Simulation summary

The (001) facet of clinocervantite (SbO<sub>2</sub>) (11.8 Å thick layer) was studied in r2SCAN+rVV10, where its work function equals 5.29 eV. monoclinic HfPtS<sub>4</sub> (P2/m, monoclinic) was studied in PBE+D3(BJ), where its formation energy equals -0.99 eV/atom. Within DFT-PBEsol, a neutral native nitrogen interstitial in monoclinic HfZr<sub>5</sub>N<sub>6</sub> (C2/m, monoclinic) (24-atom cell, chemical potentials of the pure elements) is found to have a formation energy of 3.00 eV. Within PW91, rhombohedral ordered Cs<sub>1.5</sub>Rb<sub>2.5</sub>PbCl<sub>6</sub> (R32, rhombohedral) (remark: doubtful: it includes the strain energy of another functional's geometry) is found to have an energy of mixing from Cs4PbCl6 and Rb4PbCl6 in the R-3c structure of -1.459 meV/atom. Within PET-MAD-S 1.6 (machine-learned potential), orthorhombic ordered Al<sub>0.25</sub>Ga<sub>0.75</sub>As<sub>0.75</sub>Sb<sub>0.25</sub> (Pmm2, orthorhombic) is found to have a formation energy of -0.42 eV/atom. The (110) surface of Cd2ZnTe3 (Cmc21) (8.8 Å film) was studied in DFT-PBEsol, where its ionization energy equals 5.40 eV. The (100) facet of β-Ga<sub>2</sub>O<sub>3</sub> (11.9 Å thick layer) was studied in DFT-r2SCAN, where its ionization energy equals 7.41 eV. The (111) facet of diamond cubic Si (Fd-3m, cubic) (H-passivated thin film, t = 9.5 Å) was studied in DFT-PBEsol, where its electron affinity equals 3.77 eV. Within MACE-MPA-0 (machine-learned potential), trigonal TaNbSi (P3m1, trigonal) is found to have a lowest optical phonon at the zone centre (negative if imaginary) of 94.97 cm⁻¹. The (10-10) facet of wurtzite GaN (5.5 Å thick layer) was studied in DFT (LDA) (remark: doubtful: it includes the strain energy of another functional's geometry), where its surface energy equals 1.96 J/m2. Within MACE-MPA-0 (machine-learned potential), the (10-10) facet of Hf<sub>2</sub>InC MAX phase (11.5 Å thick layer) is found to have a surface energy of 2.10 J/m2. Within DFT-PBE, orthorhombic Fe<sub>2</sub>PdPt<sub>5</sub> (Fmmm, orthorhombic) is found to have a volume of 14.8 Å³/atom. A neutral sulfur-site vacancy in rhombohedral ordered SnS<sub>0.5</sub>Se<sub>0.5</sub> (R-3m, rhombohedral) (32-atom cell, chemical potentials of the pure elements) was studied in PET-OMat-S (machine-learned potential), where its formation energy equals 1.72 eV. The (010) surface of BaIn2Al2 (Imm2) (9.5 Å film) was studied in DFT-PBEsol, where its density of states within about 0.2 eV of the Fermi level equals 0.557 states/eV per atom. Within DFT-r2SCAN, LiAgCl2 (Pmmn) is found to have a mean electron effective mass of 0.42 m_e. Within DFT-PBE, neutral antisite osmium on the sulfur sublattice in erlichmanite (OsS<sub>2</sub>) (supercell of 24 atoms) (remark: doubtful: the moment doesn't fit the electron count, so bands are partly filled on this k-mesh) is found to have a net spin moment of the cell of 1.531 μB and a largest spin moment on one atom of 0.685 μB. The (010) facet of monoclinic PtPdSe<sub>4</sub> (P2<sub>1</sub>/c, monoclinic) (5.9 Å thick layer) was studied in DFT-PBEsol, where its theoretical band gap equals 0.96 eV. F substituting for O (6-fold site) in La2O3 (P-3m1) (under -1% of biaxial strain in the (0001) plane, 1 in 18) was studied in DFT-PBEsol, where its substitution energy equals 0.81 eV. Within DFT (LDA), Co substituting for Si (site 1 of 3) in Ni4GeSi3 (Pm) (1 in 12) is found to have a density of states within about 0.4 eV of the Fermi level of 0.416 states/eV per atom, a spin polarisation near the Fermi level of -26.70 %, a net spin moment of the cell of 1.776 μB and a largest spin moment on one atom of 1.527 μB. Within PBE+D3(BJ), an isolated sheet of rhombohedral CNH<sub>6</sub>F (R3m, rhombohedral) (1 ML) (remark: doubtful) is found to have an electron affinity of 2.94 eV. Within DFT-PBEsol, the (11-20) facet of rhombohedral Bi (13.6 Å thick layer) is found to have a surface energy of 0.49 J/m2. In experiments on Bi (phase not stated), the mean surface energy is 0.521 J/m² (512 K, in vacuum or argon). Bi substituting for Ti (6-fold site) in Ti2NbCAs2 (P3m1) (1 in 8) was studied in DFT-PBE, where its density of states within about 0.4 eV of the Fermi level equals 0.601 states/eV per atom. Within DFT-r2SCAN, a phosphorus atom occupying a silicon lattice site (site 2 of 4) in rhombohedral TiSi<sub>4</sub>C<sub>5</sub> (R3m, rhombohedral) (substituted fraction x = 1/16) is found to have a theoretical widest gap near the Fermi level of 1.671 eV and a theoretical gap between filled and empty levels of 0.000 eV. Within DFT-PBE, a neutral nitrogen-site vacancy (site 3 of 8) in monoclinic ordered Si<sub>0.5</sub>Ge<sub>2.5</sub>N<sub>4</sub> (Pm, monoclinic) (supercell of 28 atoms) is found to have a mean outward shift of the defect site's first shell of neighbours of -0.108 Å and a largest shift of a host atom of 0.141 Å. A cadmium atom occupying an aluminum lattice site in rhombohedral ordered Sc<sub>0.4</sub>In<sub>0.4</sub>Al<sub>0.2</sub>N (R3m, rhombohedral) (substituted fraction x = 1/4) was studied in DFT-PBEsol, where its lattice constant a equals 3.186 Å, its lattice constant c equals 38.74 Å, its mean distance from the doped site to its 6 nearest neighbours equals 2.297 Å and its change in volume per atom equals 2.049 %. A zinc atom occupying an aluminum lattice site in trigonal TiNbAlC (P-3m1, trigonal) (12.5% Zn substitution) was studied in DFT-PBEsol, where its density of states within about 0.4 eV of the Fermi level equals 0.371 states/eV per atom. The (001) facet of monoclinic InNbO<sub>4</sub> (P2/c, monoclinic) (10.4 Å thick layer) was studied in DFT-PBE, where its electron affinity equals 4.20 eV. Within DFT-PBE, a molybdenum atom occupying a tantalum lattice site in monoclinic TaNbO<sub>5</sub> (Pm, monoclinic) (substituted fraction x = 1/4) is found to have a lattice constant a of 3.885 Å, a lattice constant b of 3.870 Å, a lattice constant c of 6.807 Å, a mean distance from the doped site to its 6 nearest neighbours of 1.974 Å and a change in volume per atom of -0.263 %. Within DFT-PBEsol, the (10-10) facet of trigonal TiTaN<sub>2</sub> (P-3m1, trigonal) (7.6 Å thick layer) is found to have a density of states within about 0.2 eV of the Fermi level of 0.547 states/eV per atom. Within DFT-PBEsol, the (100) facet of orthorhombic PbCd<sub>2</sub>S<sub>3</sub> (Imm2, orthorhombic) (8.4 Å thick layer) is found to have an electron affinity of 3.37 eV. The (11-20) surface of Ge3SSeTe (P3m1) (5.9 Å film) was studied in DFT-HSE06, where its theoretical smallest direct gap equals 0.945 eV. Within PBE0, SrPbTi2O6 (I-42m) (remark: doubtful: it includes the strain energy of another functional's geometry) is found to have an energy of mixing from SrTiO3 and PbTiO3 in the I4/mcm structure of -0.659 meV/atom.